Computed values

reaction cymene* → cyclo[C(CH(CH2)(CH3))CHCHC(CH3)CHCH]* + H* on Ru(10-15), cymene: p-cymene; RPBE//rev-vdW-DF2 (remark: not checked against measurements); reaction energy (each species adsorbed separately): -0.42 eV
the reaction Mo(CO)2(NO)* → Mo(CO)(NO)* + CO* on Mo(111); rev-vdW-DF2 (remark: this method puts whole depositions too far uphill); reaction energy (each species adsorbed separately): -0.15 eV